First-principles data

SevenNet-l3i5 (machine-learned potential) run on CoPt2NiAl4 in Pm, monoclinic finished: bulk modulus K = 169 GPa